Calculations on Li4Cs2PSb in Pmm2, #25 with r²SCAN+D4 yield a harmonic average of the effective mass of holes over crystal directions of 0.429 m_e.
With PET-OMat-S (machine-learned potential), we obtain for Ge3Si in P-4m2, #115 (P = 8 GPa) an average volume per atom of 20.7 Å³ per atom.